{"formula": "gas-phase abstraction reaction of O atoms with Ti(CH3)Cl3 to give Ti(CH2)Cl3 and OH", "xc": "PW6B95-D3(BJ)//ωB97X-D3(BJ)", "remark": "the same calculation in ωB97M-V missed its lab check on activation energies; a lower saddle may exist", "enthalpy barrier at 298 K with respect to the free reactants on the triplet potential energy surface [kJ/mol]": 14.1}
{"formula": "homogeneous gas reaction in which GeH2(CH3)2 and Al(CH3)3 swap ligands to yield GeH(CH3)3 and AlH(CH3)2", "xc": "PBE0-D3(BJ)//ωB97X-D3(BJ)", "remark": "not checked against measurements", "Δ‡H at 298 K (singlet PES, referenced to separated reactants) [kJ/mol]": 80.6}
{"formula": "the gas-phase protolysis Co(EtCp)2 + HCl → Co(EtCp)Cl + EtCpH", "case": "EtCpH: 1-ethylcyclopentadiene", "xc": "PW6B95-D3(BJ)//ωB97X-D3(BJ)", "remark": "the same calculation in ωB97M-V missed its lab check on activation energies; part of the path wasn't followed, so the barrier may be higher", "enthalpic barrier on the quartet potential energy surface at 298 K with respect to infinitely separated reactants [kJ/mol]": 55.2}
{"formula": "gas-phase conversion of Zr(OH)2Cl2 to Zr(OH)3Cl via protonolysis by H2O with release of HCl", "xc": "PBE0-D3(BJ)//ωB97X-D3(BJ)", "remark": "the same calculation in ωB97M-V missed its lab check on activation energies; the saddle lies below the separated products", "Δ‡H at 298 K (singlet PES, referenced to separated reactants) [kJ/mol]": 17.9}
{"formula": "the gas-phase protolysis ZrClI3 + HI → ZrI4 + HCl", "xc": "CCSD(T)//ωB97X-D3(BJ)", "remark": "the same calculation in ωB97M-V missed its lab check on activation energies; its basis overbinds saddles with such heavy atoms, so the barrier is probably too low", "Δ‡H at 298 K (singlet PES, referenced to separated reactants) [kJ/mol]": 32.2}
{"formula": "gas-phase protolytic ligand exchange between TiBr4 and CH3C(O)OH forming Ti(CH3C(O)O)Br3 and HBr", "xc": "PW6B95-D3(BJ)//ωB97X-D3(BJ)", "remark": "the same calculation in ωB97M-V missed its lab check on activation energies; the saddle lies below the separated products", "Δ‡H at 298 K (singlet PES, referenced to separated reactants) [kJ/mol]": 10.1}
{"formula": "gas-phase conversion of Ta(CH3)3Cl2 to Ta(HCOO)(CH3)3Cl via protonolysis by HCOOH with release of HCl", "xc": "ωB97M-V//ωB97X-D3(BJ)", "remark": "this method missed its lab check on activation energies; the saddle lies below the separated products", "Δ‡H at 298 K (singlet PES, referenced to separated reactants) [kJ/mol]": -4.3}
{"formula": "gas-phase ligand exchange Ni(CH2CHCH2)Cp + In(CH3)3 → Ni(CH3)Cp + In(CH2CHCH2)(CH3)2", "xc": "PBE0-D3(BJ)//ωB97X-D3(BJ)", "remark": "not checked against measurements; the saddle lies below the separated products; part of the path wasn't followed, so the barrier may be higher", "Δ‡H at 298 K (singlet PES, referenced to separated reactants) [kJ/mol]": 70.1}